Computed values

a-InGaZnO$_4$ (cooling rate 270 K/ps), O atom (bonded to 2 In, 1 Ga and 1 Zn; 3.35 Å from the defect) at an O vacancy (charge +2; the missing O was bonded to 1 In, 1 Ga and 1 Zn; nearest metals Zn at 2.0 Å, In at 2.3 Å, Ga at 2.5 Å, Zn at 3.1 Å and In at 3.3 Å); r2SCAN (remark: not checked against measurements; a learned potential made the glass; without the cell's charged background, about 0.2 eV higher per unit of positive charge; with the core hole its sign may differ); O 1s binding energy shift without final-state effects, relative to the O average in the defect-free film: -0.04 eV; initial-state O 1s core-level shift (CLS) from the same atom's binding energy in the pristine structure: 0.04 eV